{"compound": "tetragonal MnRhSnO₆", "space_group": "P4₂nm", "method": "HSE06", "electronic permittivity": 7.42, "refractive index": 2.72, "birefringence": 0.099, "reflectance below the gap": 0.214, "electronic polarisability [Å³ per formula unit]": 15.6}
{"compound": "monoclinic CdZnSe₂", "space_group": "Cm", "method": "HSE06", "electronic permittivity": 6.10, "refractive index": 2.47, "birefringence": 0.017, "reflectance below the gap": 0.179, "electronic polarisability [Å³ per formula unit]": 15.2}